DFT results

The reaction OH* + EtOH → OEt* + H2O (surface group's replacement) on α-cristobalite SiO₂(101) surface with 4.9 single silanol groups/nm² (1.63 nm² cell) was studied in transition-state theory on HSE06-D3(BJ)//r2SCAN+rVV10 with a ωB97M-V cluster correction (remark: not checked against measurements), where its log10 of the rate of crossing the barrier in s⁻¹ (from the gas at 1 Torr, per free site, 100 °C) equals -8.8, its log10 of the rate of crossing the barrier in s⁻¹ (from the gas at 1 Torr, per free site, 200 °C) equals -6.9, its log10 of the rate of crossing the barrier in s⁻¹ (from the gas at 1 Torr, per free site, 300 °C) equals -5.6, its log10 of the rate of crossing the barrier in s⁻¹ (from the gas at 1 Torr, per free site, 400 °C) equals -4.7, its log10 of the rate constant of crossing the barrier in s⁻¹ (from the adsorbed state, 100 °C) equals -7.2 and its log10 of the rate constant of crossing the barrier in s⁻¹ (from the adsorbed state, 200 °C) equals -3.1.